First-principles data

CCSD(T)//ωB97X-D3(BJ) gives dissociative electron ionisation of an isolated HfS molecule into Hf⁺, neutral S and 2 outgoing electrons (remark: not checked against measurements; includes a large, rough spin-orbit shift; an atom's spin-orbit lowering may be too small) a thermochemical threshold at 0 K of 12.47 eV. r2SCAN-D4//ωB97X-D3(BJ) gives the gas-phase ion-pair formation e⁻ + [NbF5]2 → NbF5⁺ + NbF5⁻ + e⁻ (remark: not checked against measurements) a thermochemical threshold at 0 K of 12.61 eV. B2GP-PLYP-D3(BJ)//ωB97X-D3(BJ) gives the gas-phase dissociative electron attachment e⁻ + C2HF3 → CHF=CF + F⁻ (parent molecule: trifluoroethylene) (remark: not checked against measurements) a thermochemical threshold at 0 K of 2.06 eV. ωB97M-V//ωB97X-D3(BJ) predicts that the gas-phase ion-pair formation e⁻ + GaCl2(NHtBu) → GaCl(NHtBu)⁺ + Cl⁻ + e⁻ (remark: not checked against measurements) has a thermochemical threshold at 0 K of 7.65 eV. r2SCAN-D4//ωB97X-D3(BJ) predicts that the gas-phase dissociative ionization e⁻ + InH(OiPr) → InH⁺ + OiPr + 2 e⁻ (remark: not checked against measurements) has a thermochemical threshold at 0 K of 9.86 eV. PBE0-D3(BJ)//ωB97X-D3(BJ) predicts that the gas-phase dissociative ionization e⁻ + GaMe(NH2)2 → GaMe(NH2) + NH2⁺ + 2 e⁻ (remark: not checked against measurements) has a thermochemical threshold at 0 K of 14.84 eV. CCSD(T)//ωB97X-D3(BJ) predicts that the gas-phase dissociative ionization e⁻ + WOBr3 → WBr3⁺ + O + 2 e⁻ (remark: not checked against measurements; some of this molecule's thresholds have a large triples correction; a ground state's spin is unsure) has a thermochemical threshold at 0 K of 15.08 eV. r2SCAN-D4//ωB97X-D3(BJ) predicts that the gas-phase dissociative electron attachment e⁻ + SiH2(OiPr) → SiH(OiPr)⁻ + H (remark: not checked against measurements) has a thermochemical threshold at 0 K of 1.94 eV. CCSD(T)//ωB97X-D3(BJ) gives the electron-induced loss of a singly charged oxygen cation from gas-phase AlOI leaving neutral AlI and 2 free electrons (remark: not checked against measurements) a thermochemical threshold at 0 K of 17.96 eV. PBE0-D3(BJ)//ωB97X-D3(BJ) predicts that the Ga(OH<sub>2</sub>) + Cl⁻ channel of DEA to gaseous GaCl(OH<sub>2</sub>) (remark: not checked against measurements) has a thermochemical threshold at 0 K of 1.30 eV. r2SCAN-D4//ωB97X-D3(BJ) predicts that the gas-phase dissociative ionization e⁻ + PhEt → CH2Ph⁺ + CH3 + 2 e⁻ (parent molecule: ethylbenzene) has a thermochemical threshold at 0 K of 10.24 eV. PBE0-D3(BJ)//ωB97X-D3(BJ) predicts that the gas-phase dissociative ionization e⁻ + Mo(acac) → Mo⁺ + acac + 2 e⁻ (acac: acetylacetonato) (remark: not checked against measurements; a ground state's spin is unsure) has a thermochemical threshold at 0 K of 10.21 eV. ωB97M-V//ωB97X-D3(BJ) predicts that MoCl<sub>3</sub>⁻ formation through loss of neutral NH<sub>2</sub> in DEA to gaseous MoCl<sub>3</sub>(NH<sub>2</sub>) (remark: not checked against measurements) has a thermochemical threshold at 0 K of 0.49 eV. r2SCAN-D4//ωB97X-D3(BJ) gives the gas-phase dissociative electron attachment e⁻ + AlH3(NCMe) → AlH2(NCMe)⁻ + H (NCMe: acetonitrile) (remark: not checked against measurements) a thermochemical threshold at 0 K of 2.41 eV. B2GP-PLYP-D3(BJ)//ωB97X-D3(BJ) gives the gas-phase dissociative electron attachment e⁻ + SnH2(NHMe2) → SnH(NHMe2) + H⁻ (remark: not checked against measurements) a thermochemical threshold at 0 K of 2.17 eV. B2GP-PLYP-D3(BJ)//ωB97X-D3(BJ) predicts that the gas-phase ion-pair formation e⁻ + CdMe2 → CdMe⁺ + CH3⁻ + e⁻ (remark: not checked against measurements) has a thermochemical threshold at 0 K of 9.66 eV. PBE0-D3(BJ)//ωB97X-D3(BJ) predicts that the gas-phase dissociative electron attachment e⁻ + ZnMeI → ZnMe⁻ + I (remark: not checked against measurements) has a thermochemical threshold at 0 K of 2.71 eV. B2GP-PLYP-D3(BJ)//ωB97X-D3(BJ) predicts that the gas-phase dissociative ionization e⁻ + Hf(SiMe3)(OMe)3 → Hf(OMe)3 + SiMe3⁺ + 2 e⁻ (remark: not checked against measurements) has a thermochemical threshold at 0 K of 9.03 eV. ωB97M-V//ωB97X-D3(BJ) gives the gas-phase dissociative ionization e⁻ + AsHMe → AsMe + H⁺ + 2 e⁻ (remark: not checked against measurements) a thermochemical threshold at 0 K of 16.34 eV. PBE0-D3(BJ)//ωB97X-D3(BJ) gives the YCl<sub>2</sub> + Cl⁻ channel of DEA to gaseous YCl<sub>3</sub> (remark: not checked against measurements) a thermochemical threshold at 0 K of 1.72 eV. r2SCAN-D4//ωB97X-D3(BJ) predicts that the gas-phase dissociative electron attachment e⁻ + MoMeF4 → MoF4 + CH3⁻ (remark: not checked against measurements) has a thermochemical threshold at 0 K of 2.07 eV. r2SCAN-D4//ωB97X-D3(BJ) gives Ru(NH<sub>2</sub>)<sub>2</sub>⁻ formation through loss of neutral NH<sub>2</sub> in DEA to gaseous Ru(NH<sub>2</sub>)<sub>3</sub> (remark: not checked against measurements; a structure keeps a stray imaginary mode) a thermochemical threshold at 0 K of 2.27 eV. ωB97M-V//ωB97X-D3(BJ) gives the gas-phase dissociative ionization e⁻ + OsO3F → OsO3 + F⁺ + 2 e⁻ (remark: not checked against measurements) a thermochemical threshold at 0 K of 20.01 eV. B2GP-PLYP-D3(BJ)//ωB97X-D3(BJ) gives the gas-phase ion-pair formation e⁻ + MgCpH → MgCp⁺ + H⁻ + e⁻ (remark: not checked against measurements) a thermochemical threshold at 0 K of 9.00 eV.